Computed values

formula  system  method  remark  transition-state energy relative to the separated reactants [eV]  activation energy Ea referenced to the adsorbed state [eV]  inhibitor-induced shift in transition-state energy (inhibited minus uninhibited surface, each at its best site) [eV]
amorphous SiO2 film surface with an areal OH density of 4.1/nm²  reaction O-H* + Hf(MeCp)2Me(OMe) → O-Hf(MeCp)2(OMe)* + CH4 (Hf(MeCp)2Me(OMe) = methoxo(methyl)bis(methylcyclopentadienyl)hafnium) at a full inhibitor layer of trimethoxy(propyl)silane (bound by Si(nPr)(OMe)3 + H* → SiC5H13O2* + CH4O; 2.8 per nm²), less one molecule per cell,, surface cell area 1.45 nm²  ωB97M-V//r²SCAN+rVV10  not checked against measurements; an unconfirmed saddle; one patch of a glass that a learned potential made; the slab has a lower form  0.15  1.17  0.76